Computed values

Compound; Case; Method; Remark; Result
CH3 adsorbed on Ru(0001) precovered with 1.3 hfac per nm²; 1.59 nm² cell, hfac: hexafluoroacetylacetonate; r²SCAN+rVV10//rev-vdW-DF2; the same calculation in rev-vdW-DF2 missed its lab check on clean surfaces; binding energy to the surface (negative if bound) -2.49 eV
Zr(NMe2)4 adsorbed on Ge(100)-(2×1), with one OH and one H on each dimer, and every OH on the same side of the row; coverage 0.78 per nm², intact; r²SCAN+rVV10; "not checked against measurements; at best metastable, as a reacted form is lower in r2SCAN+rVV10"; ΔE_ads (negative means binding) -1.35 eV
AlH2I(ads) on Ni2Al3(10-11) with Al termination; -; rev-vdW-DF2; this method missed its lab check; "binding energy to the surface (negative if bound) -2.51 eV; reaction energy of formation from solid aluminum, gaseous HI and gaseous H2 -2.57 eV"
C2H4(ads) on NiAl(100) with Al termination; -; r²SCAN+rVV10//rev-vdW-DF2; the same calculation in rev-vdW-DF2 missed its lab check; "binding energy to the surface (negative if bound) -1.92 eV; E_form using CH4 gas and H2 gas as references 0.69 eV"
SiMe3(NMe2) adsorbed on bare GaSb(110); coverage 0.63 per nm², intact; HSE06-D3//r²SCAN+rVV10; the same calculation in r2SCAN+rVV10 missed its lab check; ΔE_ads (negative means binding) -1.19 eV
trisilylamine adsorbed on bare bixbyite Y2O3(111); coverage 0.52 per nm², intact; RPBE-D3//r²SCAN+rVV10; "not checked against measurements; at best metastable, as a reacted form is lower in r2SCAN+rVV10"; ΔE_ads (negative means binding) -1.51 eV
SiMe4 adsorbed on GaN(0001), with NH2 on three in four of the top Ga atoms and NH3 on the rest; coverage 0.95 per nm², intact; HSE06-D3//r²SCAN+rVV10; "not checked against measurements; the slab has an unscreened polarization field"; ΔE_ads (negative means binding) -0.40 eV
WO2Cl adsorbed on Si-terminated tetragonal WSi2(112) precovered with 12.9 O per nm²; 1.24 nm² cell; RPBE//rev-vdW-DF2; "the same calculation in rev-vdW-DF2 missed its lab check on clean surfaces; the surface itself rearranges; the layer rearranges into a higher form than its reference, and a lower one may exist; may include a further rebuilding of the surface"; "binding energy to the surface (negative if bound) -1.50 eV; ΔE_ads relative to the clean surface (positive = weaker adsorption) 2.05 eV"
H2 adsorbed on fluorinated anatase TiO2(101), with 5.2 terminal F and 5.2 bridging F per nm²; coverage 0.86 per nm², intact; HSE06-D3//r²SCAN+rVV10; not checked against measurements; ΔE_ads (negative means binding) -0.09 eV
Si2Cl6 on the Co-precovered (20.5 atoms nm⁻²), Co/Si-terminated CoSi(100) surface; 1.17 nm² cell; RPBE//rev-vdW-DF2; "the same calculation in rev-vdW-DF2 missed its lab check on clean surfaces; it may split as it lands"; binding energy to the surface (negative if bound) 0.92 eV
SiH3CH3 on silicon-terminated CoSi2(111) with a pre-existing N,N′-diisopropylacetamidinate (iPr-amd) coverage of 1.3 per nm²; 1.49 nm² cell, iPr-amd: N,N'-diisopropylacetamidinate; r²SCAN+rVV10//rev-vdW-DF2; the same calculation in rev-vdW-DF2 missed its lab check on clean surfaces; binding energy to the surface (negative if bound) -0.26 eV
SiH2(NHtBu)2 adsorbed on Si(110), with one H on each top Si atom; coverage 0.60 per nm², intact; r²SCAN+rVV10; not checked against measurements; ΔE_ads (negative means binding) -0.50 eV
Ir(EtCp)(cod) adsorbed on Ir(211) precovered with 7.7 CO per nm²; 1.82 nm² cell, cod: 1,5-cyclooctadiene; r²SCAN+rVV10//rev-vdW-DF2; the same calculation in rev-vdW-DF2 missed its lab check on clean surfaces; binding energy to the surface (negative if bound) -2.32 eV
HCHO adsorbed on Al-terminated D023-ZrAl3(110); -; r²SCAN+rVV10//rev-vdW-DF2; the same calculation in rev-vdW-DF2 missed its lab check; "binding energy to the surface (negative if bound) -1.95 eV; formation energy referenced to gas-phase CH4, H2O and H2 0.66 eV"
cyclo[C(CHCH3)CHCHCHCH] adsorbed on Ru/Si-terminated CsCl-type RuSi(110) precovered with 12.3 Si per nm²; 0.97 nm² cell; r²SCAN+rVV10//rev-vdW-DF2; the same calculation in rev-vdW-DF2 missed its lab check on clean surfaces; binding energy to the surface (negative if bound) -1.79 eV
pyridine adsorbed on bare ZrN(100); coverage 0.73 per nm², intact; rev-vdW-DF2; the same calculation in r2SCAN+rVV10 missed its lab check; ΔE_ads (negative means binding) -1.83 eV